Formula & Space group & Case & Method & Volume [Å³/atom] \\
\hline
Co2NiCu2 & #44 & +0.5% (010) biaxial strain & EAM (force field) & 11 \\